DFT results

optB86b-vdW run on CoFe, thin (010)-oriented layer, ≈8-Å-thick layer, film plane {110} in the underlying cubic frame, outermost Fe exchanged for Ru finished: N(E) within ~0.2 eV of EF = 1.361 states/eV per atom, near-EF spin polarization = -35.67 %, highest spin magnetic moment among all atomic sites = 2.532 μB
r²SCAN run on AsNb2P [No. 44], (100) surface, 10.2 Å slab finished: N(E) within ~0.2 eV of EF = 0.526 states/eV per atom
PBE+D3(BJ) run on AgAu3In [No. 156], (11-20) surface, 4.6 Å slab (remark: doubtful) finished: N(E) within ~0.2 eV of EF = 0.278 states/eV per atom
r²SCAN run on manganese distannide [No. 140], (101) surface, 4.1 Å slab finished: N(E) within ~0.2 eV of EF = 0.622 states/eV per atom, near-EF spin polarization = -44.83 %, highest spin magnetic moment among all atomic sites = 3.452 μB